compound	symmetry	system	functional	remark	result
Al2Se2Te	R-3m	-	PBE+D3(BJ)	-	E_form -0.63 eV/atom
Li2PtF6	P42/mnm	+3% biaxial strain in the (001) plane	DFT (PBEsol)	doubtful	direction-averaged hole mass m_h (harmonic mean) 7.860 m₀
Cd2Zn3SeTe4	R3m	-	DFT (PBEsol)	-	theoretical direct gap E_g,dir 0.502 eV
ordered AlAs0.625Sb0.375	Cm	-	PET-OMat-S (machine-learned potential)	-	E_form -0.33 eV/atom